{"formula": "HfV₂O₅", "sg": "Cmcm", "xc": "r2SCAN+U", "formation energy [eV/atom]": -3.0}
{"formula": "Co7Ni", "sg": "Fm-3m", "xc": "r²SCAN", "formation energy [eV/atom]": 0.0}
{"formula": "MoNi₂Si₂", "sg": "P2₁/c", "xc": "r²SCAN", "formation energy [eV/atom]": -0.5}
{"formula": "InGe3N5", "sg": "Pna21", "xc": "r²SCAN", "formation energy [eV/atom]": -0.1}
{"formula": "Cu₂Sn₂O₅", "sg": "P1", "xc": "r2SCAN+rVV10", "formation energy [eV/atom]": -1.4}
{"formula": "LaBiOSeS", "sg": "P4/nmm", "xc": "vdW-DF3-opt2", "formation energy [eV/atom]": -1.9}
{"formula": "CmCoGa", "sg": "P6̄2m", "xc": "r²SCAN", "formation energy [eV/atom]": -0.3}
{"formula": "Cs2AgSb", "sg": "Cmcm", "xc": "r²SCAN", "formation energy [eV/atom]": -0.5}
{"formula": "RhSb₂ (rhodium diantimonide)", "sg": "Pnnm", "xc": "r2SCAN+rVV10", "formation energy [eV/atom]": -0.5}
{"formula": "Ag₂PtMoTe₆", "sg": "P2₁/m", "xc": "r2SCAN+rVV10", "formation energy [eV/atom]": -0.1}
{"formula": "CuSnP", "sg": "P6₃mc", "xc": "r2SCAN+rVV10", "formation energy [eV/atom]": 0.1}
{"formula": "PbTiO3", "sg": "R-3", "xc": "r2SCAN+rVV10", "formation energy [eV/atom]": -2.4, "experiment": "PbTiO3 (tetragonal, P4mm): formation enthalpy = -1145.2 kJ/mol (298 K)"}
{"formula": "Fe₃RuAl₈", "sg": "P4₂/mnm", "xc": "GGA-PBEsol", "formation energy [eV/atom]": -0.4}
{"formula": "LaGeNbSe₅", "sg": "P2₁", "xc": "r2SCAN+rVV10", "formation energy [eV/atom]": -1.1}
{"formula": "TiNbNi₂", "sg": "P3̄m1", "xc": "r²SCAN", "formation energy [eV/atom]": -0.3}
{"formula": "wurtzite copper monoiodide", "xc": "r²SCAN", "formation energy [eV/atom]": -0.2, "experiment": "CuI (marshite, F-43m): formation enthalpy = -67.8 kJ/mol (298 K)"}